We ran r2SCAN on the (010) surface of IrCuGe2 (Pnnm) (remark: on (010), next to Cu and Ir) and found that its r2SCAN energy of H$_{2}$ fragments coadsorbed on neighboring sites is 0.11 eV. When NaCl-type ThGe is calculated with PBEsol, the total magnetic moment per atom is 0.00 μB/atom. We ran r2SCAN on tetragonal K$_{2}$AuTaO$_{4}$ (P4/mmm) and found that its bulk modulus B$_{0}$ is 127 GPa. We ran r2SCAN on orthorhombic Ag$_{3}$Po (Pmmn) and found that its mass density is 10.23 g/cc, its energy relative to the most stable decomposition products is 80 meV atom⁻¹, its E$_{coh}$ is 2.62 eV atom⁻¹ and its D(E$_{F}$) is 0.31 per eV per atom. We ran r2SCAN on trigonal SrHf$_{2}$N$_{3}$ (P-3m1) and found that its mass density is 10.15 g/cc, its energy relative to the most stable decomposition products is -6 meV atom⁻¹, its E$_{coh}$ is 6.54 eV atom⁻¹ and its D(E$_{F}$) is 0.20 per eV per atom. When monoclinic FeGa$_{7}$(BAs$_{4}$O$_{16}$)(AsO$_{4}$)$_{5}$ (C2) is calculated with r2SCAN+U, the formation energy per atom is -1.73 eV atom⁻¹. When NaSr7Ti8N16 (P4mm) is calculated with r2SCAN, the formation energy per atom is -1.52 eV atom⁻¹. We ran r2SCAN+U+rVV10 on Mn(H2PO3)(H2PO2) (Cc) and found that its maximum local magnetic moment is 4.21 μ_B, its μ$_{0M}$ is 0.00 T and its lowest energy among non-FM spin configurations, referenced to FM is -2 meV per magnetic atom. We ran r2SCAN+rVV10 on monoclinic Bi$_{9}$Te$_{13}$ (Cm) and found that its formation energy per atom is -0.18 eV atom⁻¹. We ran r2SCAN on the (11-1) surface plane of monoclinic Li$_{4}$ZnTeO$_{6}$ (C2) (remark: may be polar) and found that its specific surface energy is 0.96 J/m². When TlAlO2 (R32) is calculated with HSE06, the computed E$_{g}$^dir is 3.77 eV. When orthorhombic CeZr$_{5}$N$_{8}$ (Pmn2$_{1}$) is calculated with r2SCAN, the bulk modulus B$_{0}$ is 197 GPa. We ran r2SCAN on La17ScZn17GeSi18 (Pmm2) and found that its energy relative to the most stable decomposition products is 18 meV atom⁻¹, its E$_{coh}$ is 4.12 eV atom⁻¹ and its D(E$_{F}$) is 0.53 per eV per atom. We ran r2SCAN on Sc5Ge3 (P63/mcm) (elements: metals) (remark: another defect is cheaper) and found that its lowest antisite pair formation energy is 5.14 eV. We ran HSE06 on orthorhombic Cu$_{3}$AsS$_{4}$ (Pmn2$_{1}$) and found that its total magnetic moment per atom is 0.00 μB/atom. We ran r2SCAN+rVV10 on monoclinic CsSnTe$_{2}$ (C2/m) and found that its shear modulus G is 5 GPa and its tensile modulus is 13 GPa.